Computed values

Calculations on neutral selenium on the cadmium site (site 3 of 4) in Cd4ZnS4Se (Cm) (30-atom cell, chemical potentials of the pure elements) with MACE-MPA-0+D3(BJ) (machine-learned potential) yield a defect formation energy of 2.7 eV.
Calculations on S substituting for O in anti-CdI2-type Ti2O (P-3m1) (1 in 9) with r2SCAN meta-GGA yield a substitution energy of 4.0 eV.
Calculations on a neutral vacant yttrium site (next to 2 Pd and 2 Se) in yttrium palladium selenide Y7Pd2Se2 (Imm2) (33 atoms/cell) with HSE06 hybrid DFT yield a density of states within about 0.4 eV of the Fermi level of 0.651 states/eV per atom.
With GGA-PBEsol, we obtain for La6Pt4NiAuIn6 (P-62m) a bulk modulus of 92 GPa.
With r2SCAN meta-GGA, we obtain for an yttrium substitutional on thorium (8-fold site) in Th-Pb compound Th5Pb3 (P6_3/mcm) (on 1 of 20 sublattice sites) a substitution energy of -0.3 eV.
With r2SCAN meta-GGA, we obtain for the (010) surface plane of Ca-Ag-Ga compound CaAg3Ga3 (P2_1/m) (8.7-Å-thick slab) (remark: doubtful: it includes the strain energy of another functional's geometry) a surface energy of 0.8 J/m2.
With HSE06 hybrid DFT, we obtain for the (110) surface plane of Nb-Co-Al compound NbCo4Al5 (P4/mmm) (8.0-Å-thick slab) a density of states within about 0.2 eV of the Fermi level of 0.394 states/eV per atom.
With GGA-PBEsol, we obtain for chalcopyrite zinc tin arsenide a bulk modulus of 62 GPa.
With HSE06 hybrid DFT, we obtain for CuSnBiSe3 (P21/m) a shortest distance between two atoms of 2.498 Å.
Calculations on the Y-Ni-Zn compound Y2NiZn (P4/mmm) with mBEEF yield a computed band gap of 0.0 eV.
With r2SCAN meta-GGA, we obtain for a chromium substitutional on manganese in palladium bismuth manganese oxide PdBi2MnO6 (R3) (on 1 of 4 sublattice sites) (remark: not the ground state; doubtful: the cells may be in different spin or electronic states, so their differences needn't come from the stated change) a substitution energy of 0.3 eV.
Calculations on the Ru-Cu-Al compound RuCuAl3 (I4mm) with GGA-PBEsol yield a lowest optical phonon at the zone centre (negative if imaginary) of 139.7 cm⁻¹.
With OFR2, we obtain for the copper indium tin antimonide Cu6In2SnSb (Pmm2) a density of states within about 0.4 eV of the Fermi level of 0.308 states/eV per atom.
With GGA-PBEsol, we obtain for a neutral vacant gallium site in tantalum gallium nitride Ta4Ga2N (Pbam) (28-atom cell, chemical potentials of the pure elements) a defect formation energy of 3.4 eV.
Calculations on Mn substituting for Ir in La5Ir2O12 (C2/m) (1 in 4) with r2SCAN meta-GGA (remark: doubtful: the cells may be in different spin or electronic states, so their differences needn't come from the stated change) yield a substitution energy of -4.0 eV.
Calculations on a (001) film of Ti-Ta-Sn compound TiTaSn (film thickness ~7 Å) with optB86b-vdW yield a density of states within about 0.2 eV of the Fermi level of 0.747 states/eV per atom.